r2SCAN meta-GGA gives HfMo2O8 in P2_13 a magnetic moment per atom of 0.0 μ_B/atom. r2SCAN meta-GGA predicts that K2NbO3(OH) in Cc has a ΔH_f of -2.3 eV per atom.